DFT results

When the (0001) surface of In2Ti5N3 (space group R-3m) is calculated with RPBE (remark: on the Ti side of (0001), next to Ti), the dissociation barrier of adsorbed N2 (RPBE) is 0.71 eV and the E_ads(dissociated N2, adjacent fragments, RPBE) is -4.27 eV.
When the (001) surface of Ru2Ir (space group Cmcm) is calculated with RPBE (remark: on (001), next to Ru), the dissociation barrier of adsorbed N2 (RPBE) is 2.03 eV, the activation barrier E_a for dissociating gaseous N2 on the surface, calculated with the RPBE functional is 1.65 eV, the E_ads(dissociated N2, adjacent fragments, RPBE) is 0.77 eV and the N2 dissociation TS energy (RPBE) is 1.654 eV.